| formula | case | functional | remark | thermochemical threshold at 0 K [eV] |
|---|---|---|---|---|
| ionizing collision of an electron with a free CCl$_2$I molecule producing CCl$_2$ + I⁺ + 2e | - | r2SCAN-D4//ωB97X-D3(BJ) | not checked against measurements | 12.21 |
| gas-phase dissociative electron attachment e⁻ + c-Si6H12 → H11Si6 (SMILES [SiH]1[SiH2][SiH2][SiH2][SiH2][SiH2]1) + H⁻ | parent molecule: cyclohexasilane | ωB97M-V//ωB97X-D3(BJ) | not checked against measurements | 2.87 |
| gas-phase dissociative ionization e⁻ + MoCpMe(CO)3 → MoMe(CO)3 + Cp⁺ + 2 e⁻ | - | B2GP-PLYP-D3(BJ)//ωB97X-D3(BJ) | not checked against measurements | 12.66 |
| electron-impact dissociative attachment of RuH$_2$F gas forming RuHF and H⁻ | - | B2GP-PLYP-D3(BJ)//ωB97X-D3(BJ) | not checked against measurements; a species has a lower, rearranged form; a ground state's spin is unsure | 1.75 |
| gas-phase ion-pair dissociation e⁻ + ReO$_3$F → ReO$_2$F⁺ + O⁻ + e⁻ | - | r2SCAN-D4//ωB97X-D3(BJ) | not checked against measurements | 14.83 |
| the gas-phase dissociative electron attachment e⁻ + InMe2(CH2SiMe3) → InMe(CH2SiMe3) + CH3⁻ | - | B2GP-PLYP-D3(BJ)//ωB97X-D3(BJ) | not checked against measurements | 2.68 |
| the gas-phase dissociative electron attachment e⁻ + VOCl2 → VOCl⁻ + Cl | - | PBE0-D3(BJ)//ωB97X-D3(BJ) | not checked against measurements | 2.18 |
| gas-phase dissociative electron attachment e⁻ + Rh(Me-amd)(C2H4)2 → Rh(Me-amd)(C2H4)⁻ + C2H4 | Me-amd: N,N'-dimethylacetamidinato | r2SCAN-D4//ωB97X-D3(BJ) | not checked against measurements | 1.05 |
| reaction NiCl(OH)(g) + e⁻ → NiCl⁺(g) + OH⁻(g) + e⁻ | - | r2SCAN-D4//ωB97X-D3(BJ) | not checked against measurements | 11.30 |
| dissociative attachment (e + CH → C⁻ + H, gas phase) | - | r2SCAN-D4//ωB97X-D3(BJ) | not checked against measurements | 1.85 |
| ionizing collision of an electron with a free SO(OH) molecule producing S(OH) + O⁺ + 2e | - | B2GP-PLYP-D3(BJ)//ωB97X-D3(BJ) | not checked against measurements | 18.52 |
| ionizing electron–molecule collision e + Ag(C$_2$H$_4$) → C$_2$H$_4$ + Ag⁺ + 2e in the gas phase | - | B2GP-PLYP-D3(BJ)//ωB97X-D3(BJ) | not checked against measurements | 7.67 |